[PBE0-D3(BJ)//ωB97X-D3(BJ)] gaseous Mo(MeCp)(CO)⁻, triplet, anion of: carbonyl(methylcyclopentadienyl)molybdenum (remark: a ground state's spin is unsure): electronic energy of the quintet relative to the triplet = 0.00 eV
[ωB97M-V//ωB97X-D3(BJ)] gaseous FeCpCl(CO), name: carbonylchloro(cyclopentadienyl)iron (remark: a ground state's spin is unsure): electronic energy of the quintet relative to the triplet = 0.06 eV